Sn₆Fe₆Hf (P6/mmm), (101̄1) surface, 8.1 Å film by MACE-MPA-0 (machine-learned potential) (remark: not the ground state) → E_surf 0.98 J m-2
Co3Ag3Cu (R3m), (11-20) surface, 6.7 Å film by PET-OMat-S (machine-learned potential) → E_surf 1.16 J m-2
Hf5TaFe4 (P4/mmm), (110) surface, 4.4 Å film by HSE06 (remark: doubtful: it includes the strain energy of another functional's geometry) → E_surf 2.51 J m-2
CuAl5 (P4/mmm), (101) surface, 13.6 Å film by SevenNet-0 (machine-learned potential) → E_surf 0.67 J m-2
In3GaAs4 (P3m1), (11-20) surface, 6.3 Å film by r²SCAN → E_surf 0.54 J m-2
Ga₅NiSc₆ (Cmmm), (010) surface, 20.8 Å film by r2SCAN+rVV10 (remark: doubtful: it includes the strain energy of another functional's geometry) → E_surf 1.42 J m-2
Zn₆Ca₅Sr (Cmmm), (100) surface, 7.8 Å film by PET-OMat-S (machine-learned potential) → E_surf 0.54 J m-2
K2Sn3Te5 (C2/m), (100) surface, 13.6 Å film by MS0 (remark: doubtful: it includes the strain energy of another functional's geometry) → E_surf 0.14 J m-2
Co₃Nb₂Ge (P6₃/mmc), (101̄0) surface, 12.6 Å film by GGA-PBEsol → E_surf 3.06 J m-2
PtRu (R3̄m), (101̄1) surface, 7.0 Å film by HSE12s (remark: doubtful: it includes the strain energy of another functional's geometry) → E_surf 2.37 J m-2
Au₄MnHf (P4/mmm), (101) surface, 9.6 Å film by r²SCAN (remark: doubtful: it includes the strain energy of another functional's geometry) → E_surf 1.65 J m-2
In₂Rh₄LaCa (P6̄m2), (112̄0) surface, 9.1 Å film by PET-OMAD-S (machine-learned potential) → E_surf 1.07 J m-2